Simulation summary

According to HSE06 hybrid DFT, PbScO$_{2}$F (No. 11) has a formation energy from the elements of -2.76 eV/atom.
According to DFT-LDA, ordered Zr$_{0.5}$Ti$_{0.5}$Br$_{4}$ (No. 3) (remark: doubtful: it includes the strain energy of another functional's geometry) has a formation energy from the elements of -1.61 eV/atom.
At the MS-PBEl level, Ti$_{2}$NbSi$_{2}$ (titanium niobium silicide) (No. 127) shows a volume per atom of 15.4 Å³/atom.
At the DFT (PBEsol) level, Cr$_{6}$O (chromium oxide) (No. 162) shows a volume per atom of 10.6 Å³/atom.
At the PBEsol+DMFT level, FeIr$_{3}$ intermetallic (No. 123) (+2.25% biaxial strain parallel to (001)) shows a maximum long-time d-shell magnetic moment in the paramagnetic phase of 1.022 Bohr magnetons, a largest equal-time local magnetic moment of any d shell of 2.122 Bohr magnetons and a quasiparticle mass enhancement 1/Z of 1.527.
According to r2SCAN meta-GGA, Mo8SiGe3 (P422) has a formation energy from the elements of -0.04 eV/atom.
At the DFT (PBEsol) level, TiNb2Mo (Fm-3m) shows a DOS within ~0.2 eV of E$_{F}$ of 1.449 states/eV per atom and a mean magnitude of the group velocity on the Fermi surface of 4.580 10⁵ m/s.
At the DFT-LDA level, MgCd$_{3}$S$_{3}$Se (No. 8) (remark: doubtful: it includes the strain energy of another functional's geometry) shows a formation energy from the elements of -0.83 eV/atom.